## β-Si3N4(0001) slab terminated by 6.0 OH and 6.0 NH per square nanometer of surface, Cl atom (bonded to Al; accepting an H bond from O; one of 3 alike) of intact adsorbed AlCl3, 0.67 nm⁻² coverage
PBEsol ΔSCF on r2SCAN+rVV10 geometries results
remark: its lab check passed, but had no case like this; the surface is metastable, as it has a lower form; a bond of the surface opens
core-level Cl 2p3/2 binding energy (from the vacuum level of the adsorbate-free surface, calibrated to one measured line): 204.70 eV